| Crystal | Space group | System | Method | Remark | Result |
|---|---|---|---|---|---|
| sapphire (aluminum(III) oxide) | - | point defect O_{i}, spin-polarized, total moment 0 μB at charge state 0 and 1 μB at charge state -1 | HSE06 hybrid DFT | one charge is never the lowest (negative U); such energies were too low in their lab check | E_abs for electron photoemission to the conduction band from q = -1 (vertical) 6.55 eV; vertical PL energy, valence band hole captured by the defect at q = -1 1.56 eV |
| 4H-carborundum | - | v_{C}–Mg_{Si} pair, 4H polytype, charge +1, spin 1/2, on the hexagonal site of Si and the quasi-cubic site of C, about C1 symmetry, nucleus: Si with 4 C at 1.86 to 1.89 Å, 1.86 Å from the atom with the most spin | HSE06 hybrid DFT | the isotropic part lacks core polarization | eigenvalue of A(²⁹Si) closest to zero 25.9 MHz; intermediate-magnitude principal value of the ²⁹Si hyperfine tensor 26.6 MHz; largest-magnitude principal value of the ²⁹Si hyperfine tensor 27.3 MHz |
| amorphous oxide with a metal composition of In:Ga:Zn = 4:1:1 | - | Ga atom (bonded to 5 O; 3.02 Å from the defect) at an O vacancy holding one H (charge -1; as H on metal; the missing O was bonded to 3 In and 1 Ga; nearest metals In at 1.6 Å, In at 1.7 Å, In at 2.5 Å, In at 3.3 Å and In at 3.4 Å) | r2SCAN meta-GGA | such values missed their lab check; a learned potential made the glass; it may ionize in a larger cell; metals trap two of the electrons, and in HSE06 such forms are almost never as stable as charge +1; the sign means little, as η is near 1 | C_Q(⁷¹Ga) 5.8 MHz; electric-field-gradient (EFG) asymmetry η 0.93 |
| tetragonal perovskite barium metatitanate | - | point defect Ge_{Ti}, each chemical potential set to the energy per atom of the pure element | rev-vdW-DF2 with HSE06 band edges | the perfect host is probably unstable at 0 K; not checked against measurements | formation energy with the Fermi level at midgap 5.05 eV; most stable charge state with the Fermi level at midgap 0.00 e |
| gaseous AgCl(CNMe) | - | name: chloro(methyl isocyanide)silver | binary-encounter-Bethe (BEB) theory on Hartree-Fock orbitals with an ωB97M-V threshold | not checked against measurements; Hartree-Fock's electronic state may differ from DFT's | maximum total electron-impact ionization cross section 14.4 Å²; electron energy at the peak of the ionisation cross section 78 eV |
| production of NH2⁻ plus WF5 by dissociative attachment of a free electron to vapor-phase WF5(NH2) | - | - | ωB97M-V//ωB97X-D3(BJ) | not checked against measurements | reaction threshold energy from thermochemistry at 0 K 2.56 eV |
| heavily doped Ge (Fd-3m) with B substituting for 1.56% of the host atoms (6.8×10²⁰ cm⁻³) | - | periodic neutral impurities, r2SCAN lattice of the undoped host, spin-orbit coupling neglected, conduction band minimum taken at the L point | LAK on r2SCAN geometries | not checked against measurements | Fermi velocity relative to that of the undoped band, corrected for supercell zone folding 0.99; fraction of spectral weight remaining in the unfolded band at the Fermi surface (FS) 99 %; B-projected weight of the band at E_F 1.2 %; site-projected band weight at the Fermi surface (replaced atom, before doping) 1.6 % |
| O(2×1)/Mo(110) with threefold-hollow adsorption at θ_O = 0.5 | - | surface O atom (bonded to H and 3 Mo; 0.2 Å above the adsorbate-free surface's top heavy atom) beside reacted hexafluoroacetylacetone (enol) (split into C5HF6O2 (on Mo) and H (on O)), coverage 0.89 × 10¹⁴ cm⁻² | PBEsol ΔSCF on r2SCAN+rVV10 geometries | its lab check passed, but had no case like this; other products may be lower | O 1s core-level binding energy (CLBE, Fermi-level reference, aligned to one measured peak) 532.46 eV |
| gas-phase reaction AlMeCl2(PH3) → AlMeCl2 + PH3 | - | - | ωB97M-V//PBE0-D3(BJ) | this method missed its lab check | BDE_298 56.5 kJ mol⁻¹; Δ_rG (298 K, 1 bar) 16 kJ mol⁻¹; Δ_rG (500 K, 1 bar) -12 kJ mol⁻¹; Δ_rG (700 K, 1 bar) -40 kJ mol⁻¹ |
| Cu adatom on free-standing single-layer hexagonal BN with a four-atom vacancy (one N plus its three nearest neighbours) whose 6 rim atoms are singly H-terminated | - | - | rev-vdW-DF2 on r2SCAN+rVV10 geometries | the same calculation in r2SCAN+rVV10 missed its lab check | adsorption energy at the most stable site, relative to the isolated atom (positive = bound) 0.42 eV; energy at the penetration transition state, referenced to the free atom 0.26 eV; energy change from an adatom on the pristine sheet to the most stable site -0.08 eV; saddle-point energy for permeation through the sheet, relative to an adatom on the pristine sheet 0.61 eV |
| gas-phase reaction TaCl4(NHEt) → TaHCl4 + HN=CHMe | - | - | r2SCAN-D4//PBE0-D3(BJ) | not checked against measurements; the saddle lies below the separated products | enthalpy of activation at 298 K (one step) 152.6 kJ mol⁻¹ |
| m-hafnium(IV) oxide | - | Cu_{i}–C_{O} pair, charge-state-specific ground-state geometry | DD-r2SCAN | the supercell may bias an open shell's anisotropy; not checked against measurements | formation energy sensitivity to equibiaxial tensile strain in the (001) plane for the defect with charge 0, ∂E_form/∂ε -171 meV/%; formation energy change per unit tensile strain under [100] uniaxial stress, defect charge 0 -67 meV/% |
| ordered Hf0.5Zr0.5O2 | No. 7 | point defect v_{Hf}, polar orthorhombic phase, Hf and Zr in alternate (001) planes, charge -3, spin 1/2, about C1 symmetry, nucleus: Zr with 7 O at 2.00 to 2.31 Å, 2.14 Å from the atom with the most spin | HSE06 hybrid DFT | this charge is never the stable one; the isotropic part is numerically unsure by about 3 MHz; the isotropic part lacks core polarization | A(⁹¹Zr) principal value (smallest in magnitude) 10.2 MHz; ⁹¹Zr hyperfine interaction tensor eigenvalue of second-largest magnitude 12.3 MHz; A(⁹¹Zr) principal value (largest in magnitude) 13.7 MHz |
| wurtzite gallium mononitride | - | v_{N}–As_{N} pair, charge-state-specific ground-state geometry | r2SCAN meta-GGA | not checked against measurements | (0/−) thermodynamic transition level above the valence band edge 2.27 eV; pressure coefficient of ε(0/-1) − E_V 3 meV/GPa; rate of change with pressure of E_C − E_T for the (0/-1) level 32 meV/GPa |
| amorphous InGaZnO4 generated with a cooling rate of 3 K/ps | - | O atom (bonded to 2 In and 2 Zn at 1.97 to 2.21 Å), undefected host, quenched structure no. 8 | HSE06 on r2SCAN geometries | such values missed their lab check; a learned potential made the glass | C_Q(¹⁷O) 1.16 MHz |
| reaction Ru(dmpd)2(g) + 7 N2H4(g) → Ru(s) + 14 HCN(g) + 18 H2(g) | - | dmpd: 2,4-dimethylpentadienyl | r2SCAN+rVV10//rev-vdW-DF2 | this method missed its lab check, putting depositions too far uphill | E_elec(products) − E_elec(reactants) 20.23 eV; free energy change of the reaction at 200 °C, 1 bar of each gas -0.66 eV; free energy change of the reaction at 300 °C, 1 bar of each gas -4.01 eV; free energy change of the reaction at 400 °C, 1 bar of each gas -7.41 eV |
| copper (111) surface with a quarter of its top-layer atoms replaced by titanium | - | - | r2SCAN+rVV10 | the added element's arrangement is assumed | d-band centre of top-layer Cu with respect to E_F -3.17 eV; d-band centre of top-layer Ti with respect to E_F 0.29 eV |
| native copper oxide modeled as Cu2O(100) with 5.6 bridging OH nm⁻² | - | reaction O-H* + Ru(C6H6)(chd) → O-Ru(C6H6)(chd·H)* (Ru(C6H6)(chd) = (benzene)(1,3-cyclohexadiene)ruthenium), 1.43 nm² slab cell, gas phase at 10 Pa | transition-state theory on HSE06-D3(BJ)//r2SCAN+rVV10 | r2SCAN+rVV10 missed its lab check on sticking probabilities; a lower path may exist; with estimated vibrations | decadic logarithm of the rate coefficient in s⁻¹ for reaction out of the adsorbed state at 250 °C -4.5 |
| pristine W(110) compared to a-SiO2 with a surface OH density of 4.1 per nm² | - | initial uptake of tricarbonyl(trimethylenemethane)ruthenium after the inhibitor (dimethylamino)trimethylsilane (100 Pa; a layer with a one-molecule gap in each cell wherever it stays), P_prec = 10 Pa | transition-state theory on rev-vdW-DF2//r2SCAN+rVV10 (no better than guessing on published processes) | this method missed its lab check on sticking probabilities; first steps on ideal surfaces, not a film's selectivity; one patch of a glass that a learned potential made; the reference surface relaxed to a lower form; the slab has a lower form; this approach missed its lab check on selectivity; uptake on SiO2 is rough; uptake on W(110) may be too high | log10[uptake rate on W(110) / uptake rate on SiO2] at 150 °C 20.2 |
| amorphous SiO2 of low density | - | one Ne atom, at one cell's bottleneck, centred 2.95 Å from the nearest atom of the undisturbed glass, closest contact Ne to O 2.96 Å | r2SCAN on r2SCAN+rVV10 geometries | not checked against measurements; the glass is a bond-switching model; the top is approximate, as no saddle converged | permeation barrier (highest point on the lowest-barrier path through the glass, relative to the free gas) -0.03 eV; diffusion activation energy E_D (maximum along the most favourable pathway through the glass, measured from the most stable site) 0.02 eV |
| BN | F-43m | As on B's site, charge +2 | r2SCAN + T-matrix | not checked against measurements; the defect's scattering is probably a little low; a weak resonance can come from the cell's size | resonant frequency of phonon–defect scattering 7.9 THz |
| gas-phase ion-pair formation e⁻ + HfMeCl2 → HfMeCl⁺ + Cl⁻ + e⁻ | - | - | CCSD(T)//ωB97X-D3(BJ) | not checked against measurements | reaction threshold energy from thermochemistry at 0 K 8.71 eV |
| amorphous oxide with a metal composition of In:Ga:Zn = 2:1:2 | - | O atom (bonded to 3 In and 1 Ga; 3.28 Å from the defect) at an O vacancy holding two H (charge 0; as two H on metals; the missing O was bonded to 1 In, 1 Ga and 2 Zn; nearest metals Zn at 2.0 Å, Zn at 2.0 Å, Ga at 2.5 Å, In at 2.8 Å and Zn at 3.1 Å) | HSE06 on r2SCAN geometries | such values missed their lab check; a learned potential made the glass; includes a lasting rearrangement of the glass | C_Q(¹⁷O) 3.33 MHz |
| reaction SiBr* → Br* + Si* on Si/Ti-terminated C54-TiSi2(131) (axes a < b < c) | - | - | RPBE//rev-vdW-DF2 | - | forward barrier E_a,fwd, referenced to the adsorbed reactant 0.14 eV |